{"compound": "Pd8P", "space_group": "Cmmm", "system": "(010) surface", "method": "r2SCAN meta-GGA", "specific surface energy [J/m^2]": 1.46}
{"compound": "YRh4B4", "space_group": "P42/nmc", "system": "(001) surface", "method": "r2SCAN meta-GGA", "specific surface energy [J/m^2]": 1.75}
{"compound": "Cs5Ca2Sn2Cl13", "space_group": "I4mm", "system": "(100) surface", "method": "r²SCAN+rVV10", "specific surface energy [J/m^2]": 0.22}
{"compound": "Ba2La7In3N3", "space_group": "Cmmm", "system": "(010) surface", "method": "DFT (PBE)", "specific surface energy [J/m^2]": 0.52}
{"compound": "BaPd2Si", "space_group": "Cmcm", "system": "(131) surface", "method": "r2SCAN meta-GGA", "specific surface energy [J/m^2]": 0.77}
{"compound": "Hf2Al", "space_group": "I4/mcm", "system": "(101) surface", "method": "r2SCAN meta-GGA", "specific surface energy [J/m^2]": 1.97}
{"compound": "half-Heusler MgPdSb", "system": "(100) surface", "method": "r²SCAN+rVV10", "specific surface energy [J/m^2]": 1.23}
{"compound": "ScSeCl", "space_group": "Pmmn", "system": "(001) surface", "method": "r²SCAN+rVV10", "specific surface energy [J/m^2]": 0.12}
{"compound": "Er5Pt3", "space_group": "P63/mcm", "system": "(11-22) surface", "method": "r2SCAN meta-GGA", "specific surface energy [J/m^2]": 1.06}
{"compound": "Mg2PdAg", "space_group": "P4/mmm", "system": "(001) surface", "method": "r²SCAN+rVV10", "specific surface energy [J/m^2]": 1.20}
{"compound": "CeP2", "space_group": "P21/c", "system": "(10-2) surface", "method": "r²SCAN+rVV10", "specific surface energy [J/m^2]": 0.97}
{"compound": "SrPd3", "space_group": "Pm-3m", "system": "(221) surface, alternative slab cut", "method": "r2SCAN meta-GGA", "specific surface energy [J/m^2]": 1.03}
{"compound": "Cs2CuHS2", "space_group": "P21/m", "system": "(100) surface", "method": "r²SCAN+rVV10", "specific surface energy [J/m^2]": 0.27}
{"compound": "Na3NbI2F6", "space_group": "P-3", "system": "(01-13) surface", "method": "r²SCAN+rVV10", "remark": "may be polar", "specific surface energy [J/m^2]": 0.28}
{"compound": "Th3Pa", "space_group": "Pm-3m", "system": "(100) surface", "method": "DFT (PBE)", "specific surface energy [J/m^2]": 1.30}
{"compound": "BaSrIr4", "space_group": "F-43m", "system": "(111) surface", "method": "DFT (PBE)", "specific surface energy [J/m^2]": 0.87}
{"compound": "V10Au2Al6C5", "space_group": "R-3m", "system": "(0001) surface", "method": "r2SCAN meta-GGA", "specific surface energy [J/m^2]": 0.76}
{"compound": "RhB3S3", "space_group": "Cm", "system": "(010) surface", "method": "r2SCAN meta-GGA", "specific surface energy [J/m^2]": 1.00}
{"compound": "ScNi2Ga", "space_group": "Fm-3m", "system": "(331) surface, spin-unpolarized", "method": "r2SCAN meta-GGA", "specific surface energy [J/m^2]": 1.68}
{"compound": "CuZnAs", "space_group": "F-43m", "system": "(331) surface", "method": "DFT (PBE)", "remark": "perhaps lowered by a distortion", "specific surface energy [J/m^2]": 0.31}
{"compound": "CsNaPd4P4", "space_group": "P4/mmm", "system": "(001) surface, another cut", "method": "r2SCAN meta-GGA", "specific surface energy [J/m^2]": 0.54}
{"compound": "NaHf2Pd2", "space_group": "I4/mmm", "system": "(001) surface, alternative slab cut", "method": "r2SCAN meta-GGA", "specific surface energy [J/m^2]": 0.71}
{"compound": "L10 PtCd", "system": "(110) surface", "method": "DFT (PBE)", "specific surface energy [J/m^2]": 1.09}
{"compound": "Heusler YPd2Pb", "system": "(110) surface", "method": "r²SCAN+rVV10", "specific surface energy [J/m^2]": 1.22}